Cr3TaCN3 [P3m1] by r2SCAN => density of states N(E) averaged over approximately E$_F$ ± 0.2 eV 0.396 states/eV per atom
MoTi [R$\bar{3}$m] by revTPSS => density of states N(E) averaged over approximately E$_F$ ± 0.2 eV 1.235 states/eV per atom, mean magnitude of the group velocity on the Fermi surface 4.130 10⁵ m/s
orthorhombic OsB2 [Pmmn], at 12 GPa by PBEsol => density of states N(E) averaged over approximately E$_F$ ± 0.2 eV 0.201 states/eV per atom
Co2PdPtNi2 [P3m1] by PBE+rVV10L => density of states N(E) averaged over approximately E$_F$ ± 0.2 eV 1.182 states/eV per atom, spin polarization P close to the Fermi level -71.52 %, maximum site-projected spin moment 1.828 μB